holmium selenide (Ho2Se3) (Fddd)
functional: r2SCAN+rVV10
VB1–VB2 splitting: 0.00 eV

lead titanium oxide (PbTiO3) (R-3c)
functional: r2SCAN
VB1–VB2 splitting: 0.47 eV